Calculated properties

cubic Sr₃SbBr₃ in Pm3̄m by HSE06, with r²SCAN's spin-orbit correction → calculated band gap in the photodiode 2.08 eV